DFT results

We ran RPBE//rev-vdW-DF2 on the reaction W((CH3)3CN)* + O* → W(CH3C(CH2)(CH3)N)* + OH* on W(110) (remark: this method puts whole depositions too far uphill; a bond is so stretched that an adsorbate may be little more than its pieces; a ligand is bound by another atom than usual) and found that its reaction energy relative to isolated adsorbed species, without coadsorbate interactions is 1.13 eV. When the surface reaction CH3C(O)2CC(CH)O_ads → CH3C(O)O_ads + CHC(C)O_ads over Ru(10-15) is calculated with rev-vdW-DF2 (remark: not checked against measurements), the reaction energy relative to isolated adsorbed species, without coadsorbate interactions is -0.98 eV. When the reaction Hf(NMe2)4 → HfC8H24N4(H)* (in which the surface's O-H bond parts, with what it took from the surface in brackets; Hf(NMe2)4 = tetrakis(dimethylamido)hafnium) at a full inhibitor layer of methanethiol (bound by MeSH + OH* → CH3S* + H2O; 3.3 per nm²) on amorphous HfO2 with 6.7 OH/nm² (simulation cell cross-section 1.19 nm²) is calculated with rev-vdW-DF2//r2SCAN+rVV10 (remark: not checked against measurements; one patch of a glass that a learned potential made), the ΔE, separated reactants → adsorbed products is -1.55 eV. We ran RPBE//rev-vdW-DF2 on conversion of the ring species cyclo[CH2CH2CHCHCH2CHCHCH]* to cyclo[CH2CHCHCHCH2CHCHCH]* with release of H* onto Rh(111) (remark: not checked against measurements) and found that its reaction energy relative to isolated adsorbed species, without coadsorbate interactions is -0.25 eV.